{"formula": "RhNb", "sg": "P4/mmm", "xc": "r²SCAN", "average net Bader charge per Nb atom [e]": 1.03, "average net Bader charge per Rh atom [e]": -1.03}
{"formula": "ordered In0.25Ga0.75N", "sg": "P3m1", "xc": "r²SCAN", "shear modulus of elasticity [GPa]": 90.9, "elastic modulus [GPa]": 233, "lateral contraction ratio ν": 0.28, "ρ_calc [g/cc]": 6.37, "modulus of hydrostatic compression [GPa]": 176, "A^U": 0.20}
{"formula": "CrGa2SbO8", "sg": "Cmmm", "xc": "r2SCAN+U", "mean Cr spin magnetic moment including the spin polarization it induces [Bohr magnetons]": 1}
{"formula": "Y3CoIn3Sn2", "sg": "P-62m", "xc": "r²SCAN", "N(EF) [per eV per atom]": 0.27}
{"formula": "In8Ag2Cu3", "sg": "Cmmm", "xc": "r²SCAN", "Cu 3d PDOS at EF (states/eV/Cu atom)": 0.088, "Ag 4d PDOS at EF (states/eV/Ag atom)": 0.053, "In 5s PDOS at EF (states/eV/In atom)": 0.12, "In 5p PDOS at EF (states/eV/In atom)": 0.30}
{"formula": "TiP2S6", "sg": "Fdd2", "xc": "r²SCAN", "shear modulus of elasticity [GPa]": 6.9, "elastic modulus [GPa]": 17.8, "lateral contraction ratio ν": 0.28, "ρ_calc [g/cc]": 2.12, "modulus of hydrostatic compression [GPa]": 11.1, "A^U": 5.7}
{"formula": "Sc2Pt5Au", "sg": "Pbam", "xc": "r²SCAN", "Im ε_inter at ħω = 0.5 eV": 26, "Im ε_inter at ħω = 0.75 eV": 21, "Im ε_inter at ħω = 1 eV": 14, "Im ε_inter at ħω = 1.25 eV": 14, "Im ε_inter at ħω = 1.5 eV": 18, "Im ε_inter at ħω = 2 eV": 43}
{"formula": "In3Ag3Mg", "sg": "R-3", "xc": "r²SCAN", "remark": "metallic, and in good metals electrons carry most of the heat", "K/G": 2.08, "speed of longitudinal sound waves [km/s]": 3.72, "transverse elastic wave velocity vt [km/s]": 2.02, "average speed of sound [km/s]": 2.25, "ΘD [K]": 238, "minimum lattice contribution to the thermal conductivity [W/(m·K)]": 0.55}
{"formula": "GaFeMoC", "sg": "P-3m1", "xc": "r²SCAN", "Mo 4d electron count per atom (filled states)": 5.2, "centre of gravity of the occupied Mo 4d states with respect to the Fermi energy [eV]": -3.61, "Fe 3d electron count per atom (filled states)": 6.7, "centre of gravity of the occupied Fe 3d states with respect to the Fermi energy [eV]": -2.85, "Ga 4s electron count per atom (filled states)": 1.1, "centre of gravity of the occupied Ga 4s states with respect to the Fermi energy [eV]": -7.04}
{"formula": "TiLi8O6", "sg": "P6_3cm", "xc": "r²SCAN", "valence-band separation Ev1 − Ev2 [eV]": 0.00}
{"formula": "cubic perovskite VRbF3", "xc": "r2SCAN+SOC", "μ_orb of V (spins ∥ a) [Bohr magnetons]": -0.026}
{"formula": "Ba3La2MoO9", "sg": "P-3m1", "xc": "r2SCAN shifted to the HSE06 gap", "direct-transition absorption onset at α = 1 × 10⁴ cm⁻¹ [eV]": 3.58, "calculated absorption onset relative to the band gap [eV]": 0.18, "direct-transition absorption onset at α = 10 × 10⁴ cm⁻¹ [eV]": 4.62, "direct contribution to the absorption coefficient at 589 nm [per μm]": 0.00, "ideal solar cell efficiency for a 0.5 μm thick absorber with direct absorption only [%]": 0.9}
{"formula": "La7Rh4Pd", "sg": "Cm", "xc": "r²SCAN", "principal component of the electric field gradient at the palladium site [×10²¹ V/m²]": 2.52, "Pd quadrupolar asymmetry parameter ηQ": 0.89, "magnitude of the Pd quadrupole coupling constant [MHz]": 40.2, "highest Pd NQR frequency [MHz]": 10.8}
{"formula": "CsAgSnBr4", "sg": "P21/m", "xc": "r2SCAN+rVV10", "principal component of the electric field gradient at the cesium site [×10²¹ V/m²]": -2.15, "Cs quadrupolar asymmetry parameter ηQ": 0.51, "magnitude of the Cs quadrupole coupling constant [MHz]": 0.178, "highest Cs NQR frequency [MHz]": 0.037, "principal component of the electric field gradient at the silver site [×10²¹ V/m²]": -10.7, "Ag quadrupolar asymmetry parameter ηQ": 0.02}
{"formula": "W2V3", "sg": "C2/m", "xc": "r²SCAN", "C11 [GPa]": 290, "C12 [GPa]": 206, "C13 [GPa]": 222, "C22 [GPa]": 322, "C23 [GPa]": 205, "C33 [GPa]": 299}
{"formula": "In4PtPd15", "sg": "P4/mmm", "xc": "r²SCAN", "mean imaginary dielectric constant ε₂ due to interband transitions at wavelengths of 800 to 2500 nm": 50}
{"formula": "InZn2V", "sg": "P4/mmm", "xc": "r²SCAN", "small-sphere absorption in water over the 400–700 nm range [μm²/μm³]": 11, "small-sphere absorption in water over the 700–1350 nm range [μm²/μm³]": 4.2}
{"formula": "SrP2O6", "sg": "P2_1/c", "xc": "r²SCAN", "P 3p electron count per atom (filled states)": 1.1, "centroid of the occupied P 3p PDOS (E_VBM = 0) [eV]": -5.21, "O 2p electron count per atom (filled states)": 5.0, "centroid of the occupied O 2p PDOS (E_VBM = 0) [eV]": -2.52}
{"formula": "Sr3Pd2As4", "sg": "C2/m", "xc": "r²SCAN", "volume [Å3/atom]": 23.9}
{"formula": "In4Rh3", "sg": "R-3m", "xc": "r²SCAN", "average net Bader charge per Rh atom [e]": -0.78, "average net Bader charge per In atom [e]": 0.58}
{"formula": "Cs2AgGaF6", "sg": "Fm-3m", "xc": "HSE06", "calculated band gap [eV]": 4.88}
{"formula": "SrMgSnP2O8", "sg": "P-1", "xc": "r²SCAN", "average net Bader charge per Sr atom [e]": 1.72, "average net Bader charge per Mg atom [e]": 1.77, "average net Bader charge per Sn atom [e]": 1.45, "average net Bader charge per P atom [e]": 3.87, "average net Bader charge per O atom [e]": -1.59}
{"formula": "CaAgPdF6", "sg": "C2/c", "xc": "r²SCAN", "hole effective mass mh* at 27° from [100] [m_e]": 1.4, "m*h (5° off [101]) [m_e]": 2.6, "hole mass along the b-axis [m_e]": 46}
{"formula": "Gd2RbCsO4", "sg": "P-6m2", "xc": "r²SCAN", "CBM effective mass [m_e]": 0.67}
{"formula": "Ti2ReOs", "sg": "Fm-3m", "xc": "r²SCAN", "shortest Ti–Os distance [Å]": 2.68, "shortest Ti–Re distance [Å]": 2.68}
{"formula": "SnFeTi", "sg": "Pnma", "xc": "r2SCAN+SOC", "magnetocrystalline anisotropy coefficient [MJ/m³]": 0.81, "magnetocrystalline anisotropy energy [meV per magnetic atom]": 0.25}
{"formula": "UY3Tl4S8", "sg": "R-3m", "xc": "r2SCAN+rVV10 shifted to the HSE06 gap", "calculated absorption onset relative to the band gap [eV]": 0.22, "direct-transition absorption onset at α = 10 × 10⁴ cm⁻¹ [eV]": 1.69, "direct contribution to the absorption coefficient at 589 nm [per μm]": 5.8, "ideal solar cell efficiency for a 0.5 μm thick absorber with direct absorption only [%]": 26.2}
{"formula": "Rb3K5Cl8", "sg": "R-3m", "xc": "HSE06", "calculated smallest valence-to-conduction band separation at the same k-point [eV]": 6.47, "calculated band gap in the presence of spin-orbit coupling [eV]": 6.43}
{"formula": "Pd2Ba6As", "sg": "C2/m", "xc": "r2SCAN+rVV10", "volume [Å3/atom]": 47.9}
{"formula": "In3PdMg3", "sg": "P6_3/mmc", "xc": "r²SCAN", "average volume of magnesium atoms by Bader partitioning [Å^3]": 7.3, "average volume of palladium atoms by Bader partitioning [Å^3]": 38.0, "average volume of indium atoms by Bader partitioning [Å^3]": 29.7}
{"formula": "Rb4As2Se5", "sg": "Cm", "xc": "r2SCAN+rVV10", "hole mass along the b-axis [m_e]": 2.1, "hole mass 14° off the ab-plane normal [m_e]": 2.8, "hole effective mass mh* at 14° from [100] [m_e]": 6.4}
{"formula": "PdMnHf2", "sg": "P4/mmm", "xc": "r²SCAN", "C11 [GPa]": 277, "C12 [GPa]": 95.9, "C13 [GPa]": 136, "C33 [GPa]": 238, "C44 [GPa]": 66.2, "C66 [GPa]": 51.9}